DFT results

According to r2SCAN, an O atom (bonded to 2 In and 2 Zn; 3.86 Å from the defect) at interstitial H (charge -1; as a hydroxyl; nearest metals Ga at 2.5 Å, In at 2.7 Å, Zn at 3.0 Å, In at 3.4 Å and In at 3.5 Å) in amorphous InGaZnO₄ quenched at 270 K/ps (remark: not checked against measurements; a learned potential made the glass; it may ionize in a larger cell; metals trap two of the electrons, and in HSE06 such forms are almost never as stable as charge +1; without the cell's charged background, about 0.2 eV higher per unit of positive charge; with the core hole its sign may differ) has an initial-state O 1s core-level shift (CLS) from the mean O binding energy in the defect-free film of 0.40 eV and a change in the atom's initial-state O 1s binding energy on introducing the defect of 0.37 eV.